Computed values

In experiments on CrB (Cmcm), the work function is 3.02 eV (extrapolated to 0 K from linear high-temperature dependence).
Q: What does LDA give for the (001) orthorhombic chromium monoboride surface (4.3 Å thick layer)?
A: The work function Φ is 4.76 eV.

Q: What does PBEsol give for InGaNAs (P3m1)?
A: The lattice parameter a is 3.746 Å, the c lattice constant is 6.187 Å, the crystallographic density Dx is 6.039 g/cm³, the average nearest-neighbour interatomic distance is 2.131 Å and the minimum atomic pair distance r_min is 1.948 Å.

Q: What does vdW-DF-cx give for a sheet of Mo2S3Te (P21/m) (1 layer) (remark: doubtful)?
A: The ionization potential (IP) is 5.15 eV.

As measured, ZrO2 (monoclinic, P21/c) has a formation enthalpy of -3.804 eV/atom.
Q: What does r²SCAN give for zirconium(IV) oxide (ZrO2) (P4_2/nmc) (remark: doubtful: it includes the strain energy of another functional's geometry)?
A: The E_f is -3.77 eV/atom.